First-principles data

Within transition-state theory on optB88-vdW//r2SCAN+rVV10, tricarbonyl(trimethylenemethane)ruthenium adsorbed on a full inhibitor layer of hexafluoroacetylacetone (enol) (bound by Hhfac → C5HO2F6* + ½ H2; 2.8 per nm²) on TiN (100), bare (1.78 nm² surface unit cell) (remark: not checked against measurements; its electronic state is in doubt; with estimated vibrations) is found to have a log10 of the rate constant of molecular desorption in s⁻¹ (150 °C) of 12.2.
Al adatom on Mo(110) was studied in RPBE//rev-vdW-DF2 (remark: the same calculation in rev-vdW-DF2 missed its lab check), where its formation energy (against Al(s)) equals -0.36 eV.
F on O's site in amorphous In-Ga-Zn oxide (In:Ga:Zn = 1:3:6) (at an O site originally bonded to Ga at 1.83 Å, Zn at 2.04 Å, In at 2.13 Å, Fermi level at the conduction band minimum, against ½F2 and ½O2) was studied in DFT-r2SCAN (remark: a learned potential made the glass; not checked against measurements; one site in one model; in a larger cell the conduction band may take its electrons), where its formation energy (charge -1) equals 0.51 eV.
Within r2SCAN+rVV10, one Li atom on free-standing monolayer 1H-MoS2 with two S vacancies, one in each face and as close as they can be, at 2% biaxial tension (remark: not checked against measurements; the path crosses beside the opening) is found to have a barrier to pass through the sheet from where it lands of 4.14 eV.
Within PBEsol on r2SCAN+rVV10 geometries, an unsupported 2-cation-layer ZrO2 (110) slab cleaved from the tetragonal P42/nmc phase (indices for (a, b, c) = (3.6, 3.6, 5.2) Å, 2 H2O(ads) per 26 Å² on each side) (remark: not checked against measurements) is found to have an energy relative to the bulk monoclinic (P21/c) phase and free H2O at 0 K of -150.5 meV per cation and an energy of the crystal that it was cut from relative to the bulk monoclinic (P21/c) phase of 78.7 meV per cation.
the dissociation of adsorbed CH3CH into adsorbed CH2CH and H on the Al/Ni-terminated NiAl(110) surface was studied in harmonic transition-state theory on RPBE//rev-vdW-DF2, where its log10 of the forward rate constant in s⁻¹ (200 °C) equals 5.7, its log10 of the forward rate constant in s⁻¹ (300 °C) equals 6.9, its log10 of the forward rate constant in s⁻¹ (400 °C) equals 7.7 and its log10 of the backward rate constant in s⁻¹ (300 °C, per site at unit coverages) equals 7.3.
polar Pca2₁ ZrO2 containing Sc on 6.25% of cation sites together with compensating O-site vacancies on 1.56% of O sites ((001) layer under equibiaxial strain of 0%, one Zr30Sc2O63 special quasi-random cell, domain-wall-free switching with interchange of spacer and polar sublayers) was studied in DFT-r2SCAN (remark: not checked against measurements), where its switching barrier equals 34.8 meV per formula unit, its energy of the reversed state relative to the start, with the dopants left in place equals 12.1 meV per formula unit and its spontaneous polarization (half the charge switched along c) equals 47.3 μC/cm².
Within r2SCAN-D4//PBE0-D3(BJ), the gas-phase reaction GeCl(NMe2)3 → GeCl(NMe2)2 + NMe2 (remark: not checked against measurements) is found to have a bond dissociation enthalpy at 298 K of 257.2 kJ/mol.
an adatom of Ag on free-standing monolayer 2H-MoSe2 was studied in DFT-HSE06 (remark: such values missed their lab check), where its transition level above valence band (+1/0) equals 0.95 eV, its transition level below conduction band (+1/0) equals 1.02 eV and its transition level relative to the vacuum level (+1/0) equals -4.77 eV.
Cu(110) with one Cu atom 3.7 Å below the surface replaced by B was studied in BEEF-vdW on rescaled rev-vdW-DF2 geometries (remark: the same calculation in rev-vdW-DF2 missed its lab check on pure metals; a whole plane shifted sideways, so it may depend on the slab's size), where its substitution energy (B taken from gaseous BH3 minus 3/2 H2, Cu returned to solid Cu) equals 0.99 eV.
The reaction O-Hf(OiPr)3* + H2O → O-Hf(OH)(OiPr)2* + iPrOH (co-reactant's ligand exchange; following O-H* + Hf(OiPr)4 → O-Hf(OiPr)3* + iPrOH; the grafted Hf is bonded to one O and one OH of the surface) on α-cristobalite SiO2(101) with 4.9 single silanols per nm² (1.63 nm² cell) was studied in r2SCAN+rVV10 (remark: the reference surface relaxed to a lower form), where its Bader charge of the reacting Hf atom at the transition state equals 2.71 e and its Bader charge of the reacting H atom at the transition state equals 0.62 e.
Within B3LYP-D4/C-PCM, the intermediate in the aqueous cleavage of the Ge-N bond of Ge(OH)3-NHGe(OH)3 (a cluster model of the oxidised surface of a nitride of Ge) by HCl (3 further explicit waters, etchant at 1 mol/L, its parts already together, associative path; at this point: adduct) is found to have a Ge-N distance (bond to the leaving group) of 2.038 Å, a Ge-Cl distance (new bond) of 2.354 Å and an angle between the new bond and the bond to the leaving group of 179 degrees.
Within r2SCAN ΔSCF on r2SCAN+rVV10 geometries, a surface W atom (bonded to 10 W, and to N of the adsorbate; 0.1 Å above the adsorbate-free surface's top heavy atom; one of 2 alike) beside intact adsorbed 1,2,4-triazole on bare W(110) surface (surface concentration Γ = 0.88 nm⁻²) (remark: its lab check passed, but had no case like this) is found to have a core-level W 4f7/2 binding energy (from the Fermi level, calibrated to one measured line) of 31.32 eV, a core-level W 4f7/2 binding-energy shift (relative to the substrate's own line) of -0.07 eV, an initial-state part of the W 4f7/2 shift (relative to the substrate's own line) of 0.09 eV and a final-state (screening) part of the W 4f7/2 shift (relative to the substrate's own line) of -0.16 eV.
Within LAK, interstitial F in a stack of amorphous Al2O3 between TaN(001) electrodes with 4.8 more O per nm² (2.0 Å from the electrode's outer plane at interface 1, 8.0×10¹³ per cm²) (remark: one site in one model; not checked against measurements) is found to have a formation energy at the electrode's Fermi level (against F2 molecules) of -3.26 eV.
Within B3LYP-D4/C-PCM with no outer waters, aqueous [La(OH)2(H2O)5]⁺ (distorted pentagonal bipyramidal, singlet) is found to have a highest harmonic wavenumber of 3873 cm-1.
Within ωB97X-D3(BJ), gaseous SnOF⁺ (singlet, cation of: fluorooxotin) (remark: a ground state's spin is unsure) is found to have a Hirshfeld charge on the Sn atom of 1.36 e, a Hirshfeld charge on the O atom of -0.23 e and a Hirshfeld charge on the F atom of -0.13 e.
A C antisite on the Si site neighboring the Si vacancy in 4H-SiC (4H polytype, charge -1, spin 3/2, on the hexagonal site of Si and the quasi-cubic site of Si, about Cs symmetry, nucleus: Si with 4 C at 1.87 to 1.92 Å, 1.88 Å from the atom with the most spin, mean of 2 alike) was studied in DFT-HSE06 (remark: the isotropic part lacks core polarization), where its isotropic ²⁹Si hyperfine coupling a equals 12.3 MHz and its axial ²⁹Si hyperfine coupling b (A∥ = a + 2b) equals 0.28 MHz.
The band of the symmetric N-H stretch of NH2 bonded to Si (2 modes per cell) at the reacting site after the step N-H* + Hf(NEtMe)4 → N-Hf(NEtMe)3* + HNEtMe on (0001) face of beta-Si3N4 carrying 6.0 NH2 sites and 6.0 NH sites per nm² (1.5 nm² supercell) was studied in rev-vdW-DF2 (remark: not checked against measurements; the product may have lower forms), where its infrared intensity (per cell, field normal to the surface) equals 6.7 km/mol.
O interstitial at the coincidence-site-lattice interface between tetragonal MoSi2(110) and N-terminated TiN(111) (0.71 nm² of interface per solute atom, surface cell ratio 4:9, relative rotation 0.1°, residual TiN strain 0.9% / 0.6%) was studied in DFT-r2SCAN (remark: not checked against measurements; an idealized interface, with no sites tried inside the TiN; the fracture surfaces are metastable), where its free-surface segregation energy from an interstitial site in bulk MoSi2 (negative if bound) (solute on the TiN fracture surface) equals -1.89 eV.
Within LAK with a full core hole on r2SCAN geometries, an O atom (neighbours In at 2.13 Å (which has 6 O), In at 2.15 Å (5 O), In at 2.18 Å (6 O), In at 2.43 Å (5 O); 3.04 Å from the defect) at an O vacancy (charge +2; the missing O was bonded to 3 In; nearest metals In at 2.1 Å, In at 2.5 Å, In at 3.3 Å, In at 3.4 Å and In at 3.5 Å) in amorphous-phase In2O3 (convolved with a 1 eV broadening function, energies calibrated on the observed peak of ZnO) (remark: not checked against measurements; a learned potential made the glass; includes a lasting rearrangement of the glass) is found to have a peak cross-section of the O K-edge absorption (1st of 3 peaks) of 0.92 Mb, a peak cross-section of the O K-edge absorption (2nd of 3 peaks) of 0.83 Mb and a peak cross-section of the O K-edge absorption (3rd of 3 peaks) of 0.34 Mb.
Within ωB97M-V/C-PCM//B3LYP-D4, the aqueous oxidation of the Si-Si bond of Si(OSiH3)3-SiH3 (a cluster model of silicon under its native oxide) by H2O2 (3 extra explicit H2O, [etchant] = 1 M, multistep oxidation, not the lowest path found) (remark: this method missed its lab check) is found to have a Gibbs energy barrier at 25 °C (largest rise from the reactants or any minimum reached first) of 133.1 kJ/mol.
Cr on Zn's site in wurtzite ZnO (space group P63mc) was studied in DD-RSH-CAM (remark: a further charge may be stable; this method missed its lab check), where its highest stable charge equals 3 e and its lowest stable charge equals 0.00 e.
surface-bound MoO2Cl on silicon-terminated tetragonal MoSi2(112) was studied in rev-vdW-DF2 (remark: the surface itself rearranges), where its zero-point energy change on adsorption equals 0.04 eV, its net Bader charge on the adsorbate equals -1.77 e, its work function change on adsorption (one adsorbate per 1.24 nm²) equals 0.69 eV and its highest harmonic wavenumber of the adsorbate equals 613 cm-1.
Random vacancies on the W sublattice of Al5W (space group P6_322, #182) (38% of W sites, equivalent to 6.2 per 100 total lattice sites, no thermal vibrations, isotropic average) was studied in LDA + Kubo-Greenwood on PBEsol geometries (remark: not checked against measurements), where its residual resistivity equals 127 μΩ cm and its residual resistivity per defect concentration equals 20 μΩ cm per % of sites.